Calculated properties

Compound & Symmetry & Case & Functional & Remark & Result \\
\hline
Ga3AlN4 & R3m & neutral Ga vacancy (site 2 of 3), 32-atom cell & DFT-PBEsol & - & calculated occupied-unoccupied gap 0.032 eV \\
HfSe$_{3}$ & No. 11 & point defect $\mathrm{Mg_{Hf}}$, doped with 12.5% magnesium & rVV10 & - & N(E) within ~0.4 eV of E$_{F}$ 0.317 states/eV per atom \\
ZrFe$_{6}$P$_{4}$ & No. 187 & - & DFT-PBEsol & - & N(E) within ~0.4 eV of E$_{F}$ 0.724 states/eV per atom \\
KGeH$_{3}$ & No. 11 & - & DFT-r2SCAN & - & harmonic mean of the directional hole effective masses 1.202 m0 \\
TaMn$_{4}$Rh & No. 216 & point defect $\mathrm{Ti_{Mn}}$, substituted fraction x = 1/16 & DFT-r2SCAN & - & unit-cell edge length a 6.676 angstrom; average bond length at the dopant site (6 nearest neighbors) 2.431 angstrom; volume change per atom 1.861 % \\
Fe$_{8}$Ir (110) & No. 139 & 12.1 Å thick film & vdW-DF-C09 & - & N(E) within ~0.2 eV of E$_{F}$ 0.937 states/eV per atom; spin polarisation in the vicinity of the Fermi level -5.61 %; largest local magnetic moment (spin contribution) 2.894 Bohr magnetons \\
Mg4PtCu & I422 & (100) surface, 12.8 Å film & DFT-r2SCAN & - & workfunction 3.42 eV \\
Cd$_{4}$Al$_{6}$O$_{12}$Te & No. 217 & - & DD-r2SCANH & - & calculated largest energy gap near the Fermi level 5.255 eV; calculated occupied-unoccupied gap 5.255 eV \\
Ti$_{3}$InN (010) & No. 12 & 8.3 Å thick film & DFT-PBEsol & - & calculated band-gap energy 0.00 eV \\
Hf2ZrRu3Co3Al3 & Imm2 & - & DFT (LDA) & doubtful: it includes the strain energy of another functional's geometry & ΔE$_{mix}$ vs. F$\bar{4}$3m HfRuCoAl and F$\bar{4}$3m ZrRuCoAl 0.401 meV atom⁻¹ \\
Cd$_{3}$Ga$_{2}$HfO$_{8}$ & No. 1 & point defect $\mathrm{Ag_{Cd}}$ (site 3 of 3), substituted fraction x = 1/6 & r2SCAN+D3(BJ) & doubtful: it includes the strain energy of another functional's geometry & substitution energy 2.82 eV \\
PdNi$_{2}$Al$_{3}$ (110) & No. 123 & 4.1 Å thick film & DFT-PBEsol & - & γ$_{surf}$ 1.72 J/m2 \\
Au5Ag2In6Sb2 & P1 & Pb substituting for In (site 4 of 6), 1 in 12 & WC & - & N(E) within ~0.4 eV of E$_{F}$ 0.328 states/eV per atom \\
CsRb$_{2}$Au$_{3}$Sb$_{2}$ & No. 12 & - & r2SCAN0 & - & lowest photon energy hν with α ≥ 10 μm⁻¹ 2.830 eV; reflectivity at 589 nm 27.41 %; index of refraction at 589 nm 3.197; extinction coefficient κ (λ = 589 nm) 0.000; index of refraction at 193 nm 1.230; extinction coefficient κ (λ = 193 nm) 1.660 \\
ordered PtSe$_{1.6}$Te$_{0.4}$ & No. 164 & - & HISS & - & N(E) within ~0.4 eV of E$_{F}$ 0.187 states/eV per atom \\
ZrAu$_{2}$ (100) & No. 139 & 3.5 Å thick film & DFT-r2SCAN & - & mean NN distance 2.736 angstrom; z$_{max}$ − z$_{min}$ of the slab's atomic positions 2.233 angstrom; smallest interatomic separation 2.736 angstrom \\
La$_{3}$YBi$_{2}$Sb$_{2}$ & No. 65 & - & LAK & - & N(E) within ~0.4 eV of E$_{F}$ 0.129 states/eV per atom \\
ordered KTa$_{0.75}$Nb$_{0.25}$O$_{3}$ & No. 229 & neutral point defect $\mathrm{V_{O}}$ (next to 1 Nb and 1 Ta), 40-site supercell & DFT-r2SCAN & doubtful: the moment doesn't fit the electron count, so bands are partly filled on this k-mesh & net spin magnetisation per cell 1.32 Bohr magnetons; largest local magnetic moment (spin contribution) 0.161 Bohr magnetons \\
ordered Mg$_{0.25}$Zn$_{0.75}$Se$_{0.75}$Te$_{0.25}$ (11$\bar{2}$0) & No. 160 & 10.3 Å thick film & DFT-HSE06 & - & γ$_{surf}$ 0.33 J/m2 \\
Nb$_{3}$B$_{2}$ & No. 127 & point defect $\mathrm{N_{B}}$, substituted fraction x = 1/12 & DFT-PBEsol & - & N(E) within ~0.4 eV of E$_{F}$ 0.294 states/eV per atom \\
Cu$_{3}$AgSn$_{2}$S$_{4}$Se$_{2}$ & No. 1 & - & TM & doubtful: it includes the strain energy of another functional's geometry & ΔE$_{mix}$ vs. Cmc21 Ag$_{2}$SnS$_{2}$Se and Cmc21 Cu$_{2}$SnS$_{2}$Se 1.342 meV atom⁻¹ \\
V7Al & Cmmm & neutral Al vacancy, 32-atom cell, Al-rich & PET-OMat-S (machine-learned potential) & - & formation energy 3.08 eV \\
IrB3 & P-6m2 & (11-20) surface, 7.3 Å film & DFT-HSE06 & doubtful: it includes the strain energy of another functional's geometry & γ$_{surf}$ 2.04 J/m2 \\
Na$_{2}$AgAuTe$_{2}$ (11$\bar{2}$0) & No. 187 & 7.0 Å thick film & DFT-HSE06 & doubtful: it includes the strain energy of another functional's geometry & γ$_{surf}$ 0.30 J/m2 \\
SrZnOTe & P63mc & - & DFT-HSE06 & - & calculated band-gap energy 2.81 eV \\
BaLa$_{2}$O$_{2}$ (101) & No. 139 & 12.2 Å thick film & vdW-DF3-opt1 & doubtful: it includes the strain energy of another functional's geometry & γ$_{surf}$ 0.61 J/m2 \\
Co$_{8}$LiZn$_{3}$Ge$_{4}$ & No. 139 & - & HSEsol & - & N(E) within ~0.4 eV of E$_{F}$ 0.242 states/eV per atom \\
RbF$_{2}$ & No. 139 & point defect $\mathrm{Sr_{Rb}}$, substituted fraction x = 1/8 & r2SCAN+D3(BJ)+SOC & - & N(E) within ~0.4 eV of E$_{F}$ 0.864 states/eV per atom \\
Ti$_{4}$WCo$_{3}$ (110) & No. 123 & 6.4 Å thick film & r2SCAN+rVV10 & - & workfunction 4.48 eV \\
macedonite (PbTiO$_{3}$) & - & - & PBE0 & - & calculated largest energy gap near the Fermi level 3.785 eV; calculated occupied-unoccupied gap 3.785 eV \\
Ni$_{3}$AsS & - & (010) film, slab thickness of about 13 Å, surface indexed in the ordered cell & DFT-PBEsol & - & workfunction 4.78 eV \\
MgPt$_{2}$Ni & No. 139 & - & SevenNet-l3i5 (machine-learned potential) & - & softest optical mode frequency at q = 0 (negative if unstable) 102.9 cm-1 \\